Calculated properties

At the r2SCAN+rVV10 with HSE06 band edges level, R-3m RbSmS2(10-14) with a Pnnm CuSe2(010) overlayer (remark: this method failed a lab check: a barrier's change between two metals on one substrate; 4f levels left out) shows a ΦBn of 2.23 eV and a ΦBp of 0.856 eV.
At the r2SCAN+rVV10 with HSE06 band edges level, P6_3mc MgTe(10-10) with a P6_3/mmc Ti3Al(10-10) overlayer (remark: this method failed a lab check: a barrier's change between two metals on one substrate) shows a ΦBn of 1.41 eV and a ΦBp of 1.70 eV.
According to r2SCAN+rVV10 with HSE06 band edges, P-3m1 HfS2(0001) with a R-3m MoB2(01-12) overlayer (remark: this method failed a lab check: a barrier's change between two metals on one substrate) has a ΦBn of 0.247 eV and a ΦBp of 1.60 eV.
At the r2SCAN+rVV10 with HSE06 band edges level, P63/mmc Pt2Si3(10-10) on P4/nmm SrHBr(001) (remark: this method failed a lab check: a barrier's change between two metals on one substrate) shows a ΦBn of 2.27 eV and a ΦBp of 2.50 eV.
According to r2SCAN+rVV10 with HSE06 band edges, P6_3/mmc TlInS2(0001) with a P6_3/mmc NiSb(0001) overlayer (remark: this method failed a lab check: a barrier's change between two metals on one substrate) has a ΦBn of -0.343 eV and a ΦBp of 1.13 eV.
According to r2SCAN+rVV10 with HSE06 band edges, Pnnm Pd2B(010) on Pnma YF3(111) (remark: this method failed a lab check: a barrier's change between two metals on one substrate) has a ΦBn of 4.19 eV and a ΦBp of 6.12 eV.
According to r2SCAN+rVV10 with HSE06 band edges, Pnma AlO2H(100) with a Fm-3m Al(111) overlayer, coincidence cell 2 (remark: this method failed a lab check: a barrier's change between two metals on one substrate) has a ΦBn of 3.32 eV and a ΦBp of 4.53 eV.
At the r2SCAN+rVV10 with HSE06 band edges level, R3m GeTe(11-20) with a Pm-3m SrHg(110) overlayer (remark: this method failed a lab check: a barrier's change between two metals on one substrate) shows a ΦBn of 0.436 eV.
According to r2SCAN+rVV10 with HSE06 band edges, I-42d MgGeP2(001) with a Pm-3n Nb3Au(100) overlayer (remark: this method failed a lab check: a barrier's change between two metals on one substrate) has a ΦBn of 0.673 eV and a ΦBp of 1.41 eV.
At the r2SCAN+rVV10 with HSE06 band edges level, F-43m InP(110) with a P6_3/mmc AlTi4N3(0001) overlayer (remark: this method failed a lab check: a barrier's change between two metals on one substrate) shows a ΦBn of 0.0739 eV and a ΦBp of 1.31 eV.
At the r2SCAN+rVV10 with HSE06 band edges level, Pnma YCuS2(001) with a Fm-3m Au(111) overlayer (remark: this method failed a lab check: a barrier's change between two metals on one substrate) shows a ΦBn of 0.997 eV and a ΦBp of 1.65 eV.
According to r2SCAN+rVV10 with HSE06 band edges, ML GeSe in contact with CoSi2(110) (remark: the sheet didn't stay whole; this method failed a lab check: a barrier's change between two contacts, against spectra) has a ΦBn of 1.19 eV and a ΦBp of 0.684 eV.
According to r2SCAN+rVV10 with HSE06 band edges, P6_3/mmc InGaO3(10-10) with a Cmcm Nb2B3(010) overlayer (remark: this method failed a lab check: a barrier's change between two metals on one substrate) has a ΦBn of 0.182 eV and a ΦBp of 3.12 eV.
According to r2SCAN+rVV10 with HSE06 band edges, I-4 ZnIn2Te4(100) with a Fm-3m Ag(100) overlayer (remark: this method failed a lab check: a barrier's change between two metals on one substrate) has a ΦBn of 0.761 eV and a ΦBp of 0.685 eV.
According to r2SCAN+rVV10 with HSE06 band edges, Fm-3m Au(100) on Immm Na2PtO2(010), fit 2 (remark: this method failed a lab check: a barrier's change between two metals on one substrate) has a ΦBn of 2.20 eV and a ΦBp of 0.989 eV.
At the r2SCAN+rVV10 with HSE06 band edges level, P2_12_12_1 As2O5(100) with a P6/mmm AlB2(10-12) overlayer (remark: this method failed a lab check: a barrier's change between two metals on one substrate) shows a ΦBn of 0.0568 eV and a ΦBp of 3.73 eV.
According to r2SCAN+rVV10 with HSE06 band edges, I4/mmm ZrAl3(001) on Fm-3m Na2Se(111) (remark: this method failed a lab check: a barrier's change between two metals on one substrate) has a ΦBn of 0.568 eV and a ΦBp of 2.38 eV.
At the r2SCAN+rVV10 with HSE06 band edges level, Pm-3m ScPt3(100) on P21/m Y2S3(10-1) (remark: this method failed a lab check: a barrier's change between two metals on one substrate) shows a ΦBn of 0.0833 eV and a ΦBp of 2.26 eV.
At the r2SCAN with HSE06 band edges level, the PdCoO2/CdTe(001) interface (remark: this method failed a lab check: a barrier's change between two contacts on one III–V crystal; this method failed a lab check: a barrier's change between two nitrides or other such compounds on Si or Ge) shows a ΦBn of 1.11 eV and a ΦBp of 0.130 eV.
According to r2SCAN+rVV10 with HSE06 band edges, P63/mmc Ta4AlC3(0001) on Pcca BiGaO3(001) (remark: this method failed a lab check: a barrier's change between two metals on one substrate) has a ΦBn of 0.830 eV and a ΦBp of 2.11 eV.
At the r2SCAN+rVV10 with HSE06 band edges level, Pm-3m SrTiO3(100) with a P-6m2 NbN(10-10) overlayer (remark: this method failed a lab check: a barrier's change between two metals on one substrate) shows a ΦBn of 0.546 eV and a ΦBp of 2.79 eV.
According to r2SCAN+rVV10 with HSE06 band edges, Cmc2_1 BaMgF4(010) with a Fm-3m Au(110) overlayer (remark: this method failed a lab check: a barrier's change between two metals on one substrate) has a ΦBn of 3.69 eV and a ΦBp of 5.77 eV.
According to r2SCAN+rVV10 with HSE06 band edges, Pnma LaFeO3(100) with a P4/mmm CoPt(001) overlayer (remark: this method failed a lab check: a barrier's change between two metals on one substrate) has a ΦBn of 1.19 eV and a ΦBp of 2.46 eV.
According to r2SCAN+rVV10 with HSE06 band edges, ML TiS3 in contact with Sc(10-10) (remark: the sheet didn't stay whole; this method failed a lab check: a barrier's change between two contacts, against spectra) has a ΦBn of 0.0614 eV and a ΦBp of 1.05 eV.
According to r2SCAN+rVV10 with HSE06 band edges, Ibam SiS2(100) with an I4/m Nb5Se4(100) overlayer (remark: this method failed a lab check: a barrier's change between two metals on one substrate) has a ΦBn of 0.806 eV and a ΦBp of 3.07 eV.
According to r2SCAN+rVV10 with HSE06 band edges, ML GaTe in contact with NiSi2(111) (remark: this method failed a lab check: a barrier's change between two contacts, against spectra) has a ΦBn of 0.936 eV and a ΦBp of 1.19 eV.
At the r2SCAN+rVV10 with HSE06 band edges level, P3_121 AlAsO4(0001) with a Fm-3m Ir(111) overlayer (remark: this method failed a lab check: a barrier's change between two metals on one substrate) shows a ΦBn of 1.46 eV and a ΦBp of 4.77 eV.
According to r2SCAN+rVV10 with HSE06 band edges, P21/m Nb2Se3(10-1) on F-43m CdS(110) (remark: this method failed a lab check: a barrier's change between two metals on one substrate) has a ΦBn of 0.418 eV and a ΦBp of 1.69 eV.
According to r2SCAN+rVV10 with HSE06 band edges, Pm-3m LaAlO3(110) with a Fm-3m NbC(100) overlayer (remark: this method failed a lab check: a barrier's change between two metals on one substrate) has a ΦBn of 0.897 eV and a ΦBp of 3.97 eV.
At the r2SCAN+rVV10 with HSE06 band edges level, Fm-3m Cu(111) on Pnma SrCaSi(100) (remark: this method failed a lab check: a barrier's change between two metals on one substrate) shows a ΦBn of 0.549 eV and a ΦBp of 0.292 eV.
At the r2SCAN+rVV10 with HSE06 band edges level, P2_1/m ZrS3(001) with a Fddd TiGe2(010) overlayer (remark: this method failed a lab check: a barrier's change between two metals on one substrate) shows a ΦBn of 0.173 eV and a ΦBp of 1.79 eV.
According to r2SCAN+rVV10 with HSE06 band edges, Fd-3m Ca2Ta2O7(110) with a Fm-3m YB12(110) overlayer (remark: this method failed a lab check: a barrier's change between two metals on one substrate) has a ΦBn of 0.996 eV and a ΦBp of 2.72 eV.